Computed values

LiLa2FeO6 in R-3, Ag substituting for Li, 1 in 4 / r2SCAN meta-GGA (remark: not the ground state) / cell length a: 5.534 Å / cell parameter along the c axis: 13.21 Å / average distance from the dopant site to its 6 nearest neighbors: 2.182 Å / relative change in volume per atom: 4.167 %
LaFe3Ge2 in P63/mmc, neutral La-on-Fe antisite (7-fold site), 36-atom cell / r2SCAN meta-GGA / density of states within about 0.4 eV of the Fermi energy: 0.618 states/eV per atom / spin polarization near the Fermi level: -20.98 % / maximum spin magnetic moment on a single atom: 2.833 Bohr magnetons